We ran HSE06 on In_Hf in HfO2 (hafnia) [No. 29] (total magnetic moment 0 μB for q = -1 and 1 μB for q = -2) (remark: one charge is never the lowest (negative U); such values missed their lab check) and found that its relaxation energy in charge state -1, from the equilibrium geometry of charge state -2 is 1.22 eV, its mean number of phonons emitted (Huang–Rhys factor) on relaxing in charge state -1 from the charge -2 geometry is 25, its effective vibrational quantum ħΩ at charge -1 along the generalized coordinate Q between charge states -1 and -2 is 44 meV, its effective vibrational quantum ħΩ at charge -2 along the generalized coordinate Q between charge states -1 and -2 is 33 meV and its emission FWHM at 0 K for hole capture in charge state -2 is 0.60 eV.